formula & symmetry & theory & result \\
\hline
Ba$_4$CaZr$_5$O$_{15}$ & No. 123 & DFT-r2SCAN & mean atoms-in-molecules (AIM) basin volume for Ba 22.6 Å^3; mean atoms-in-molecules (AIM) basin volume for Ca 14.0 Å^3; mean atoms-in-molecules (AIM) basin volume for Zr 9.8 Å^3; mean atoms-in-molecules (AIM) basin volume for O 14.2 Å^3 \\
HfRhCu$_2$ & No. 139 & DFT-r2SCAN & mean atoms-in-molecules (AIM) basin volume for Hf 12.4 Å^3; mean atoms-in-molecules (AIM) basin volume for Rh 18.0 Å^3; mean atoms-in-molecules (AIM) basin volume for Cu 13.2 Å^3 \\